Simulation summary

Q: What does PBEsol give for trigonal GeSi3O8 [P321, no. 150] (12% unlike-species pairs, P321 ordering)?
A: The energy relative to the ordered P3 structure is -4.592 meV per atom.